Y3RhPt2In2Sn [Amm2] by r²SCAN => wavelength (dip in reflectance) 740 nm, reflectance (dip in reflectance) 42 %